{"compound": "MgY₂NiCu", "space_group": "Cmmm", "method": "LAK", "remark": "doubtful: it includes the strain energy of another functional's geometry", "enthalpy of formation [eV atom⁻¹]": -0.22}
{"compound": "Hg₂SSe", "space_group": "R-3m", "method": "LDA", "remark": "doubtful: it includes the strain energy of another functional's geometry", "enthalpy of formation [eV atom⁻¹]": -0.11}
{"compound": "Hf₄Mo₂BN", "space_group": "P-3m1", "method": "MACE-MPA-0 (machine-learned potential)", "enthalpy of formation [eV atom⁻¹]": -0.38}
{"compound": "Mn₂Fe₂N", "space_group": "Cmmm", "method": "MACE-MPA-0 (machine-learned potential)", "enthalpy of formation [eV atom⁻¹]": -0.11}
{"compound": "Pb₂TiSnO₆", "space_group": "P4mm", "method": "LDA", "remark": "doubtful: it includes the strain energy of another functional's geometry", "enthalpy of formation [eV atom⁻¹]": -2.17}
{"compound": "HfSi₅C₆", "space_group": "P3m1", "method": "SCAN", "remark": "doubtful: it includes the strain energy of another functional's geometry", "enthalpy of formation [eV atom⁻¹]": -0.24}
{"compound": "WCr₃O₁₂", "space_group": "Pm", "method": "rVV10", "enthalpy of formation [eV atom⁻¹]": -1.83}
{"compound": "Rb₂ZnPtCl₆", "space_group": "P-3m1", "method": "SevenNet-l3i5 (machine-learned potential)", "enthalpy of formation [eV atom⁻¹]": -1.27}
{"compound": "AgBeAs", "space_group": "P63/mmc", "method": "revPBE", "enthalpy of formation [eV atom⁻¹]": 0.08}
{"compound": "Li₆CdIn₅", "space_group": "P3m1", "method": "rSCAN", "remark": "doubtful: it includes the strain energy of another functional's geometry", "enthalpy of formation [eV atom⁻¹]": -0.36}
{"compound": "ThCu₂Si₂", "space_group": "P4/nmm", "method": "PBEsol", "enthalpy of formation [eV atom⁻¹]": -0.60}
{"compound": "TiO2", "space_group": "P6422", "method": "r2SCAN", "enthalpy of formation [eV atom⁻¹]": -3.19, "lab value": "TiO2 (phase not stated): formation enthalpy -944.7 kJ/mol (298 K)"}
{"compound": "Sn₂VSe₃Te₃", "space_group": "P3m1", "method": "PBE", "remark": "doubtful: it includes the strain energy of another functional's geometry", "enthalpy of formation [eV atom⁻¹]": -0.22}
{"compound": "AuScAsCl", "space_group": "P3m1", "method": "LDA", "remark": "doubtful: it relaxed to a cell whose proportions differ from the given one's by over 8%", "enthalpy of formation [eV atom⁻¹]": -0.74}
{"compound": "ScYAl2As4", "space_group": "I4/mmm", "method": "r2SCAN", "enthalpy of formation [eV atom⁻¹]": -0.85}
{"compound": "ScYSi₂O₇", "space_group": "C2", "method": "PBE", "remark": "doubtful: it includes the strain energy of another functional's geometry", "enthalpy of formation [eV atom⁻¹]": -3.19}